Simulation summary

## an SnS-type monolayer of Si2SeTe (Si and Se above, Si and Te below), uniform polarization reversal at fixed lattice, s is the path length over all atoms
r2SCAN+rVV10 results
remark: not checked against measurements
armchair component of the metal polar displacement at path length s = 0.16 Å: 0.39 Å
armchair component of the metal polar displacement at path length s = 0.3 Å: 0.28 Å
armchair component of the metal polar displacement at path length s = 0.47 Å: 0.14 Å
armchair component of the metal polar displacement at path length s = 0.63 Å: 0.01 Å
armchair component of the metal polar displacement at path length s = 0.78 Å: -0.09 Å
armchair component of the metal polar displacement at path length s = 0.96 Å: -0.22 Å